ordered MoSe₀.₂₅Te₁.₇₅ (space group P3m1) by HSE06@PBE => calculated minimum direct band gap 1.109 eV